Computed values

SiO2 on Si(001), O vacancy (charge 0; 1.4 Å into the amorphous SiO2 from the interface; nearest its centre are Si at 1.3 Å, Si at 1.4 Å and O at 2.4 Å) in a stack by PBEsol on HSE06 geometries (remark: atoms' shifts narrowly missed their lab check; one small model of the interface) → initial-state contribution to the defect-induced Si 2p binding-energy shift of an atom 1.3 Å from the defect's center -0.08 eV, initial-state contribution to the defect-induced Si 2p binding-energy shift of an atom 1.4 Å from the defect's center -0.06 eV, average initial-state O 1s BE shift due to the defect for the 2 atoms in the lower-valued of 2 groups 2.4 Å from its center 0.11 eV, initial-state O 1s core-electron binding energy shift (ΔCEBE) induced by the defect on one atom lying 2.4 Å from its centre, the higher in value of 2 classes at that radius 0.19 eV, initial-state ΔBE(O 1s) due to the defect (avg. of 2 atoms, 2.5 Å from defect center) 0.01 eV, initial-state contribution to the defect-induced Si 2p binding-energy shift of an atom 3.2 Å from the defect's center 0.00 eV